Formula	Space group	Method	Volume per atom [Å³/atom]
orthorhombic Ag3BrI2	Imm2	r²SCAN	33.8
orthorhombic Cd2SiO4	Fddd	r²SCAN	12.5
hexagonal Hf3Co2Cu3	P-62m	PBEsol	14.9
orthorhombic In4GeSb2Se	Fmm2	r2SCAN+D3(BJ)-ATM	32.1